DFT results

| crystal | symmetry | method | average volume per atom [Å³ per atom] |
|---|---|---|---|
| orthorhombic ScZnIn2 | #63 | DFT (r2SCAN) | 20 |
| cubic Ra2GdUO6 | #225 | r2SCAN+U | 17 |
| Sc4AgAl3 | I4/mmm | DFT (r2SCAN) | 20 |
| tetragonal LaRhGeF | #129 | DFT (r2SCAN) | 18 |
| monoclinic FeTh2Se5 | #15 | DFT (r2SCAN) | 25 |
| LiAmTi2O6 | Pmc21 | DFT (r2SCAN) | 11 |
| orthorhombic LaNi4Rh | #65 | DFT (r2SCAN) | 15 |
| orthorhombic CsRb2MgF5 | #71 | DFT (r2SCAN) | 19 |
| tetragonal Ti3Ge | #82 | DFT (r2SCAN) | 17 |
| monoclinic K3NaV2Cl9 | #12 | r2SCAN+U+rVV10 | 25 |
| Sr2Cu3Al6 | P-62m | DFT (r2SCAN) | 20 |
| orthorhombic CsNaHfO3 | #63 | DFT (r2SCAN) | 17 |